DD-PBE0 on HSE06 geometries run on wurtzite gallium nitride, Si-for-Ga substitution neighboring a vacant Ga site, charge 0, spin 1, about C1 symmetry, nucleus: Ga with 4 N at 1.93 to 1.95 Å, 3.89 Å from the atom with the most spin, mean of 2 alike (remark: the ground state is unsure) finished: quadrupole coupling eQVzz/h of ⁶⁹Ga = 11.7 MHz, net spin on the atom (in its Voronoi cell) = -0.004 electrons